compound, symmetry, functional, result, observed
Mg6GeTe8, Imm2, r2SCAN+rVV10, density 4.09 g/cm³; energy above competing phases 95 meV/atom; cohesive energy 3.08 eV/atom, -
Hf₃Nb₂Si₃, P6₃/mcm, r²SCAN, density 9.59 g/cm³; energy above competing phases 12 meV/atom; cohesive energy 6.56 eV/atom; states at Fermi level 0.54 per eV per atom, -
Mg₂AlB₂, Cmmm, r²SCAN, density 2.50 g/cm³; energy above competing phases 111 meV/atom; cohesive energy 3.88 eV/atom; states at Fermi level 0.24 per eV per atom, -
zircon-type scandium phosphate, -, r²SCAN, density 3.69 g/cm³; energy above competing phases -151 meV/atom; cohesive energy 6.29 eV/atom, density 3.7 g/cm³ (tetragonal)
Dy₃Sc₂Ga₃O₁₂, Ia3̄d, r²SCAN, density 6.71 g/cm³; energy above competing phases -23 meV/atom, -
Zr2N2Te, Immm, r²SCAN, density 5.71 g/cm³; energy above competing phases 17 meV/atom; cohesive energy 6.27 eV/atom, -
Si₄CS₆, F4̄3m, r2SCAN+rVV10, density 2.48 g/cm³; energy above competing phases 157 meV/atom; cohesive energy 4.65 eV/atom, -
ScNbO₄ (scandium niobate), C2/m, r²SCAN, density 4.08 g/cm³; energy above competing phases 21 meV/atom; cohesive energy 6.96 eV/atom, -
Ba₃Ge₄, P4̄m2, r2SCAN+rVV10, density 5.44 g/cm³; energy above competing phases 81 meV/atom; cohesive energy 3.90 eV/atom; states at Fermi level 0.51 per eV per atom, -
Tl2Ga2SeS3, C2/c, r²SCAN, density 5.76 g/cm³; energy above competing phases 10 meV/atom; cohesive energy 3.40 eV/atom, -
CaIrO₃ (calcium iridate), Pbam, r²SCAN, density 8.05 g/cm³; energy above competing phases 112 meV/atom; cohesive energy 5.33 eV/atom; states at Fermi level 0.27 per eV per atom, -
Nd₂MgNiO₆, P2₁/c, r2SCAN+U, density 6.95 g/cm³, -
Mn₄ScN₅, Immm, r²SCAN, density 5.76 g/cm³; energy above competing phases 31 meV/atom; cohesive energy 4.96 eV/atom; states at Fermi level 0.34 per eV per atom, -
CsHg2AuSi2Te6, P2/c, r2SCAN+rVV10, density 6.01 g/cm³; cohesive energy 2.80 eV/atom, -
Sr₃PoO₆, P2₁/c, r²SCAN, density 5.98 g/cm³; energy above competing phases -117 meV/atom; cohesive energy 4.79 eV/atom, -
SrPb₂TeSe₂, P3̄m1, r2SCAN+rVV10, density 6.96 g/cm³; energy above competing phases 25 meV/atom; cohesive energy 3.84 eV/atom, -
Ti₃BO, Cmcm, r²SCAN, density 4.94 g/cm³; energy above competing phases 18 meV/atom; cohesive energy 6.15 eV/atom; states at Fermi level 0.62 per eV per atom, -
Ca2Ir3Ga, R-3m, r²SCAN, density 11.31 g/cm³; energy above competing phases 18 meV/atom; cohesive energy 5.32 eV/atom; states at Fermi level 0.65 per eV per atom, -
La₂Hf₃N₆, C2/m, r²SCAN, density 9.01 g/cm³; energy above competing phases 95 meV/atom; cohesive energy 6.79 eV/atom, -
NiAs-type magnesium sulfide, -, r²SCAN, density 2.65 g/cm³; energy above competing phases 32 meV/atom; cohesive energy 3.98 eV/atom, "MgS (Fm-3m): density 2.68 g/cm³ (pycnometry), cohesive energy 739 kJ/mol (heats of formation)"
MoO₃ (molybdenum trioxide), Pmc2₁, r²SCAN, density 4.38 g/cm³; energy above competing phases 15 meV/atom; cohesive energy 5.59 eV/atom, "MoO3 (orthorhombic, Pnma): density 4.69 g/cm³; MoO3 (rhombic, Pnma): cohesive energy 5.5367 eV per atom (0 K)"
KCuHfTe₂S, Cmcm, r2SCAN+rVV10, density 6.18 g/cm³; energy above competing phases 28 meV/atom; cohesive energy 4.37 eV/atom, -
Ca₃₃Mn₄SnO₃₈, R3, r2SCAN+U, density 3.66 g/cm³; energy above competing phases 34 meV/atom, -
CuSc₁₅Ge₈Se₃₂, C2/m, r2SCAN+rVV10, density 4.56 g/cm³; energy above competing phases 100 meV/atom; cohesive energy 4.62 eV/atom; states at Fermi level 0.06 per eV per atom, -
W₂Sb₂O₁₁, R32, r2SCAN+D4, density 5.99 g/cm³; energy above competing phases 70 meV/atom, -
Hf2Te, P4/nmm, rev-vdW-DF2, density 11.30 g/cm³; energy above competing phases 14 meV/atom; states at Fermi level 0.55 per eV per atom, -
Ga₂Al₇, P3̄m1, r²SCAN, density 3.73 g/cm³; energy above competing phases 40 meV/atom; cohesive energy 3.38 eV/atom; states at Fermi level 0.39 per eV per atom, -
Mg2ZnTeO6, Pna21, r2SCAN+rVV10, density 5.13 g/cm³; energy above competing phases 5 meV/atom; cohesive energy 4.59 eV/atom, -
Ta₄W₅Re₃C₈N₄, Imm2, r²SCAN, density 15.63 g/cm³; energy above competing phases 82 meV/atom; cohesive energy 7.73 eV/atom; states at Fermi level 0.23 per eV per atom, -
La₂GaAlO₆, R3̄, r²SCAN, density 6.88 g/cm³; energy above competing phases 5 meV/atom; cohesive energy 6.41 eV/atom, -
BaZn₂Si₂, I4/mmm, r²SCAN, density 5.27 g/cm³; energy above competing phases -15 meV/atom; cohesive energy 3.21 eV/atom; states at Fermi level 0.16 per eV per atom, -
SrScTi₃SiN₃, Cmcm, r²SCAN, density 4.29 g/cm³; energy above competing phases 93 meV/atom; cohesive energy 5.80 eV/atom; states at Fermi level 0.45 per eV per atom, -